Calculated properties

We ran DFT (r2SCAN) on ordered Hf<sub>0.5</sub>Zr<sub>0.5</sub>N in I4<sub>1</sub>/amd, tetragonal and found that its ab-plane electron-phonon resistivity at room temperature is 15.04 μΩ·cm, its phonon-limited electrical resistivity ρ<sub>c</sub> at room temperature is 20.55 μΩ·cm, its λ<sub>ep</sub> is 0.867 and its electronic mean free path ℓ at room temperature is 4.613 nm.
We ran DFT (r2SCAN) on YRu<sub>2</sub>GeSi in I4mm, tetragonal (+1% biaxial strain in the (001) plane) and found that its mean atomic volume is 17.3 Å³/atom.
We ran rMS-RPBEl on K<sub>2</sub>Pd<sub>3</sub>Se<sub>4</sub> in Fmmm, orthorhombic and found that its CBM effective mass is 0.74 m_e.
When AgGeSeF in P4/nmm, tetragonal is calculated with DFT (PBEsol), the lowest ω<sub>opt</sub>(Γ) (< 0 if imaginary) is -143.1 cm-1.